{"formula": "(100)-oriented Cu₃Ga₂Sr surface", "sg": "Cmcm", "xc": "r2SCAN", "remark": "on the SrCu side of (100), N next to Sr, H to Cu", "r2SCAN dissociative adsorption energy of NH₃ (adjacent fragments) [eV]": -1.90}